First-principles data

Crystal, System, Theory, Closest Al(ads)–Rh(surf) contact [Å], Shortest Al_ads–Al_surf distance [Å], r(Al–C) within the adsorbate [Å], r(C–H) within the adsorbate [Å]
Al(CH3) on Al/Rh-terminated RhAl(110) at an Al(CH3) precoverage of 5.9 per nm², 1.01 nm² cell, rev-vdW-DF2, 2.44, 2.81, 1.98, 1.10